## O_i near the a-Al2O3/a-InGa3Zn2O8 interface, within amorphous InGa3Zn2O8, 6.9 Å off interface 2, attached to 2 O in charge state q = +2, to 1 Ga and 2 In in charge state q = -2, electron chemical potential at the VBM of a-InGa3Zn2O8, O2 molecules as reference
r²SCAN results
remark: one site in one model; includes a wider rearrangement of the stack; the defect moves or rebonds away from this site; not converged with the cell's size; its depth differs with its charge; not checked against measurements
defect formation energy in charge state -1: 1.82 eV

## adsorbed PH on Rh(100)
RPBE//rev-vdW-DF2 results
remark: the same calculation in rev-vdW-DF2 missed its lab check
energy of formation from PH3(g) and H2(g): -2.54 eV

## oxygen vacancy near the HfSiO4/Si(001) interface, 1.2 Å into the amorphous HfSiO4 from interface 2, the lower (001) face of Si against HfSiO4, at a site bonded to 1 Hf + 1 Si, Fermi level at the VBM of Si, against O2 molecules
HISS results
remark: one site in one model; not checked against measurements
defect formation energy in charge state +1: 6.24 eV
defect formation energy in charge state 0: 6.14 eV

## SiH3SiH2SiH2 adsorbed on Si-terminated tetragonal WSi2(112) precovered with 4.8 CH3 per nm², 1.24 nm² cell
rev-vdW-DF2 results
remark: this method missed its lab check on clean surfaces
energy of formation from SiH4(g) and H2(g): 0.14 eV
shift in adsorption energy vs. the clean surface (positive if weaker): 1.21 eV

## H_ad on the Al-terminated Al3Ta(110) slab already bearing 4.3 C2H5 adsorbates per nm², surface cell area 1.4 nm²
rev-vdW-DF2 results
remark: this method missed its lab check on clean surfaces
E_form (ref. H2(g)): -0.39 eV
shift in adsorption energy vs. the clean surface (positive if weaker): -0.45 eV

## SiI2N(CH3)2 adsorbed on Si-terminated ZrSi2(021) (axes c < a < b)
optB88-vdW//rev-vdW-DF2 results
remark: the same calculation in rev-vdW-DF2 missed its lab check; some starts fell apart, so it may be short-lived
ΔE_f (references: CH4(g), NH3(g), SiH4(g), HI(g), H2(g)): -1.62 eV

## Al(CH3)2 adsorbed on Al-terminated RuAl(100) precovered with 5.6 Cl per nm², 1.07 nm² cell
optB88-vdW//rev-vdW-DF2 results
remark: the same calculation in rev-vdW-DF2 missed its lab check on clean surfaces; the search may have missed a lower arrangement of the layer
formation energy relative to Al(s), CH4(g) and H2(g): -0.39 eV
shift in adsorption energy vs. the clean surface (positive if weaker): -1.08 eV

## interstitial H in amorphous In-Si oxide (In:Si = 5:1), mean over sites, Fermi level at the conduction band minimum, against ½H2
r²SCAN results
remark: a learned potential made the glass; not checked against measurements
formation energy in charge state +1: -1.11 eV
DFE in charge state -1 (hydride only in charge state -1): 1.33 eV

## a Ge vacancy near the interface of SiO2 on Ge(001), 2.0 Å into the Ge from interface 1, at a site bonded to 4 Ge, Fermi level at the VBM of Ge, against Ge
HSE results
remark: one site in one model; not converged with the cell's size; not checked against measurements
defect formation energy in charge state 0: 2.62 eV
defect formation energy in charge state -1: 2.76 eV
defect formation energy in charge state -2: 2.86 eV
defect formation energy in charge state -3: 3.90 eV
defect formation energy in charge state -4: 5.06 eV

## SiH3 adsorbed on Si-terminated CoSi2(111) precovered with 3.4 ethylcyclopentadienyl (EtCp) per nm², surface cell area 1.49 nm²
optB88-vdW//rev-vdW-DF2 results
remark: the same calculation in rev-vdW-DF2 missed its lab check on clean surfaces; the surface itself rearranges; the layer has a lower arrangement that the search missed
energy of formation from SiH4(g) and H2(g): -0.91 eV

## Al(CH3CH(CH2)CH3)2Cp adsorbed on Al/Cu-terminated η2-CuAl(001) (axes b < c < a)
RPBE//rev-vdW-DF2 results
remark: the same calculation in rev-vdW-DF2 missed its lab check; an adsorbate's ring lies on the surface, and has nearly left its metal
E_form vs. Al(CH3CH(CH2)CH3)2Cp(g): 0.46 eV
formation energy relative to Al(s), CH4(g) and H2(g): 13.31 eV

## Si adatom on Ir(100)
r2SCAN+rVV10//rev-vdW-DF2 results
remark: the same calculation in rev-vdW-DF2 missed its lab check
energy of formation from SiH4(g) and H2(g): -2.67 eV

## NiCl/Si-covered δ-Ni2Si(100) (b < a < c, Ni-terminated, 13.4 Si/nm²), surface cell area 1.05 nm²
optB88-vdW//rev-vdW-DF2 results
remark: the same calculation in rev-vdW-DF2 missed its lab check on clean surfaces
formation energy relative to Ni(s), HCl(g) and H2(g): -1.22 eV
shift in adsorption energy vs. the clean surface (positive if weaker): 0.12 eV

## adsorbed CH2C(O)CCHCHC on Pt(111)
RPBE//rev-vdW-DF2 results
remark: the same calculation in rev-vdW-DF2 missed its lab check
energy of formation from CH4(g), H2O(g) and H2(g): 9.23 eV

## substitutional N on the O site in amorphous Ga-Zn-O (Ga:Zn = 1:1), in place of an O atom that was bonded to Ga at 1.85 and 1.89 Å and Zn at 2.12 and 2.25 Å, Fermi level at the bottom of the conduction band, with 1/2 N2 and 1/2 O2 as references
r²SCAN results
remark: a learned potential made the glass; not checked against measurements, and a related check on crystals missed; a single hole may be bound too weakly; one site in one model
formation energy in charge state 0: 4.51 eV

## CHOH adsorbed on a Ru(10-15) slab already carrying 1.2 chd per nm², 1.69 nm² cell, chd: 1,3-cyclohexadiene
optB88-vdW//rev-vdW-DF2 results
remark: the same calculation in rev-vdW-DF2 missed its lab check on clean surfaces
energy of formation from CH4(g), H2O(g) and H2(g): 0.79 eV

## HfCp2(NH)Cl2 adsorbed on Hf/N-terminated HfN(100)
rev-vdW-DF2 results
remark: this method missed its lab check
formation energy referenced to solid Hf and gas-phase CH4, HCl, NH3 and H2: 3.48 eV

## missing oxygen atom in amorphous In-Sn oxide with an In-to-Sn atomic ratio of 1:1, average of 4 sites, O surrounded by 2 In + 1 Sn, Fermi level set to the CBM, referenced to ½O2
HSE results
remark: a learned potential made the glass; not checked against measurements
formation energy in charge state +2: 1.80 eV

## interstitial O in amorphous InGaZnO4 of low density (4.75 g/cm³), at a site where it rests at charge 0 as a peroxide ion, with O bonded to Ga at 1.90 Å, In at 2.28 Å, and O bonded to Zn at 2.15 Å, In at 2.25 Å, In at 2.26 Å, Fermi level at the conduction band minimum, against ½O2
DD-PBE0 results
remark: a learned potential made the glass; not checked against measurements, and a related check on crystals missed; one site in one model; includes a lasting rearrangement of the glass
formation energy in charge state -2: -2.97 eV

## Cp adsorbed on Si-terminated NiSi2(111) precovered with 5.2 CH3 per nm², 1.15 nm² cell
optB88-vdW//rev-vdW-DF2 results
remark: the same calculation in rev-vdW-DF2 missed its lab check on clean surfaces
energy of formation from CH4(g) and H2(g): 5.67 eV
shift in adsorption energy vs. the clean surface (positive if weaker): 0.57 eV

## V_Si near the Al2O3/Si(001) interface, 0.2 Å into the Si from interface 1, the upper (001) face of Si against Al2O3, at a site bonded to 2 O + 2 Si, Fermi level at the VBM of Si, against Si
r²SCAN results
remark: one site in one model; includes a wider rearrangement of the stack; its rebonding leaves an atom further out short of a bond; not checked against measurements
defect formation energy in charge state 0: 0.90 eV

## an O vacancy near the interface of amorphous SiO2 on β-Ga2O3(-201), 0.9 Å into the β-Ga2O3 from interface 2, at a site bonded to 3 Ga, Fermi level at the VBM of β-Ga2O3, against O2 molecules
HSE results
remark: one site in one model; not converged with the cell's size; not checked against measurements
defect formation energy in charge state +2: -0.69 eV

## interface-adjacent H interstitial in the Si3N4/GaN(1-100) heterostructure, 0.0 Å into the GaN from interface 2, bonded to 1 N at charge +1, bonded to 1 Si at charge -1, Fermi level at the VBM of GaN, against H2 molecules
HISS results
remark: one site in one model; its depth differs with its charge; not checked against measurements
defect formation energy in charge state +1: -3.14 eV
defect formation energy in charge state -1: 4.78 eV

## Al vacancy near the interface of Si3N4 on the polar faces of Al0.25Ga0.75N, 5.8 Å into the Al0.25Ga0.75N from interface 1, the metal face, (0001), of Al0.25Ga0.75N against Si3N4, at a site bonded to 4 N, Fermi level at the VBM of Al0.25Ga0.75N, against fcc Al
HSE results
remark: one site in one model; a broken-symmetry spin state; a hybrid's energy for a metal is a doubtful reference; not checked against measurements
defect formation energy in charge state +1: 8.88 eV